Calculated properties

Q: What does LDA give for Y8CN3 in R-3m (compare: mixture)?
A: The computed band gap in LDA is 0.00 eV.

Task: estimate the r²SCAN result for the calcium vanadium technetium oxide Ca12V7TcO32 in P1 (remark: the magnetic order is undecided).
Answer: largest atomic moment 0.88 μB, magnetisation 0.04 T and lead of parallel spins over the best other order 0.0 meV per magnetic atom

Task: estimate the HSE06 result for AgGe2Si21O48 in P1.
Answer: computed band gap 2.15 eV

Q: What does r²SCAN give for the (10-14) surface of palladium titanium sulfide PdTi15S32 in R3m?
A: The surface energy is 0.61 J/m2.

Task: estimate the r²SCAN result for the hafnium zirconium nitride HfZr5N6 in C2/m.
Answer: volume 12.0 Å³/atom

Q: What does r²SCAN give for the (112) surface of Ti-Ta-Al compound TiTaAl6 in P4/mmm?
A: The work function is 4.25 eV.

Task: estimate the r²SCAN result for the Be interstitial (Be_i) in titanium vanadium carbide TiV2C2 in Immm.
Answer: binding energy of one added Be atom -1.45 eV, volume that one added Be atom takes up 4.9 Å³ and change of the cell's net moment with one Be atom added 0.00 μB

Q: What does an optimally tuned hybrid with spin-orbit coupling give for In2TeS2 in I41md?
A: The computed band gap is 3.00 eV.